Simulation summary

When a neutral oxygen vacancy (site 2 of 2) in CaPbMo2O8 in #82 (relative to the pure elements, supercell of 24 atoms) is calculated with r²SCAN+rVV10 (remark: doubtful: it includes the strain energy of another functional's geometry), the formation energy is 5.24 eV.

We ran r²SCAN+D4 on a neutral zinc self-interstitial in ordered Mg0.25Zn0.75O in #156 (relative to the pure elements, supercell of 32 atoms) and found that its formation energy is 4.21 eV.

When a neutral titanium vacancy in TiAl in #187 (36-atom supercell, Al-rich conditions) is calculated with revTPSS (remark: doubtful: it includes the strain energy of another functional's geometry), the formation energy is 2.07 eV.

When a neutral interstitial hydrogen atom in enargite-type Cu3PS4 (relative to the pure elements, supercell of 32 atoms) is calculated with PET-OMat-S (machine-learned potential), the formation energy is 1.15 eV.

We ran DFT (PBEsol) on neutral tungsten on the molybdenum site in ordered W0.5Mo0.5Si2 in #65 (relative to the pure elements, supercell of 36 atoms) and found that its formation energy is 0.48 eV.

We ran PET-OMat-S (machine-learned potential) on a neutral Sn-on-S antisite (site 2 of 5) in Zr2Sn2S7Se in Cm (24-atom cell, from the pure elements) and found that its formation energy is 0.36 eV.

When a neutral barium vacancy in BaEuSi4 in #164 (relative to the pure elements, supercell of 24 atoms) is calculated with r2SCAN meta-GGA (remark: doubtful: it includes the strain energy of another functional's geometry), the formation energy is 2.76 eV.

When a neutral germanium vacancy in Ge3N4 in #220 (28-atom supercell, Ge-rich conditions) is calculated with DFT (PBE) (remark: doubtful: it includes the strain energy of another functional's geometry), the formation energy is 7.06 eV.

We ran DFT (PBEsol) on a neutral antimony vacancy in LiSb in #123 (32-atom supercell, Li-rich conditions) (remark: doubtful) and found that its formation energy is -0.34 eV.

We ran MACE-MPA-0 (machine-learned potential) on neutral phosphorus on the aluminum site in InAlPSb in #156 (relative to the pure elements, supercell of 36 atoms) and found that its formation energy is 1.58 eV.

When neutral sulfur on the gold site in LiAuS in #70 (relative to the pure elements, supercell of 24 atoms) is calculated with DFT (PBE), the formation energy is 1.28 eV.

When neutral yttrium on the indium site in YSc2InN4 in #10 (relative to the pure elements, supercell of 32 atoms) is calculated with DFT (PBE), the formation energy is -4.03 eV.

When neutral palladium on the gold site in Pd2Au in #71 (27-atom supercell, Au-rich conditions) is calculated with rev-vdW-DF2 (remark: doubtful: it includes the strain energy of another functional's geometry), the formation energy is 0.12 eV.

We ran PET-OMat-S (machine-learned potential) on neutral nickel on the copper site in Ni2Cu in #164 (27-atom supercell, Ni-rich conditions) and found that its formation energy is 0.08 eV.

When a neutral H interstitial in Ti5Ge3 in P63/mcm (32-atom cell, Ti-rich) is calculated with DFT (PBE), the formation energy is -0.47 eV.

When neutral tantalum on the zirconium site in TaZrS4 in #10 (relative to the pure elements, supercell of 24 atoms) is calculated with r²SCAN+D3(BJ), the formation energy is 1.83 eV.

When a neutral carbon vacancy (site 2 of 4) in Sn2Si3C4Ge in #8 (relative to the pure elements, supercell of 30 atoms) is calculated with AM05 (remark: doubtful: it includes the strain energy of another functional's geometry), the formation energy is 0.85 eV.

When a neutral tellurium vacancy (next to 3 Bi, 1 In and 2 Sb) in a sheet of Bi2InSbTe6 (relative to the pure elements, supercell of 20 atoms) is calculated with PBE+D3 (remark: doubtful: it includes the strain energy of another functional's geometry), the formation energy is 1.72 eV.

We ran SevenNet-l3i5 (machine-learned potential) on a neutral zinc vacancy (site 1 of 2) in ordered Mg0.5Zn0.5O in #156 (relative to the pure elements, supercell of 32 atoms) and found that its formation energy is 5.42 eV.

We ran DFT-LDA on a neutral nitrogen vacancy (site 4 of 8) in GeSi2N4 in #6 (relative to the pure elements, supercell of 28 atoms) and found that its formation energy is 5.84 eV.

When a neutral S-on-Ge antisite in GeS2 in I-42d (24-atom cell, Ge-rich) is calculated with r2SCAN meta-GGA (remark: doubtful: it includes the strain energy of another functional's geometry), the formation energy is 4.19 eV.

When a neutral scandium vacancy in Sc2BC2 in #139 (relative to the pure elements, supercell of 25 atoms) is calculated with DFT (PBEsol), the formation energy is 5.42 eV.

We ran DFT (PBE) on a neutral Ga interstitial in Ga3SbAs2 in P3m1 (24-atom cell, from the pure elements) (remark: doubtful) and found that its formation energy is 1.69 eV.

We ran revTPSS on a neutral Sn interstitial in Sn in P63/mmc (32-atom cell, from the pure elements) (remark: doubtful: it includes the strain energy of another functional's geometry) and found that its formation energy is 0.69 eV.

When a neutral selenium vacancy (site 3 of 3) in ordered MoSe1.5Te0.5 in #25 (relative to the pure elements, supercell of 24 atoms) is calculated with PBE+D3(BJ), the formation energy is 3.35 eV.

We ran DFT (PBEsol) on neutral vanadium on the titanium site in TiVO4 in #113 (relative to the pure elements, supercell of 24 atoms) and found that its formation energy is 1.93 eV.

We ran DFT (PBEsol) on a neutral oxygen vacancy in rutile CrO2 (24-atom supercell, O-rich conditions) and found that its formation energy is 3.40 eV.

We ran DFT (PBEsol) on a neutral germanium vacancy (site 2 of 2) in G-phase Ti6Ni16Ge7 (relative to the pure elements, supercell of 29 atoms) and found that its formation energy is 2.55 eV.

We ran DFT (PBEsol) on a neutral S-on-Cl antisite in MnBiS2Cl in C2/m (30-atom cell, from the pure elements) and found that its formation energy is 0.93 eV.

We ran DFT (PBE) on a neutral antimony vacancy (next to 4 In) in In4BAs2Sb3 in #8 (relative to the pure elements, supercell of 30 atoms) (remark: doubtful: it includes the strain energy of another functional's geometry) and found that its formation energy is 0.52 eV.

When a neutral germanium vacancy in ordered Ge1.5Si1.5N4 in #174 (relative to the pure elements, supercell of 28 atoms) is calculated with DFT (PBEsol), the formation energy is 9.44 eV.

We ran DFT (PBE) on a neutral carbon vacancy (next to 1 Al and 3 V) in AlVC2 in #156 (relative to the pure elements, supercell of 32 atoms) and found that its formation energy is 0.05 eV.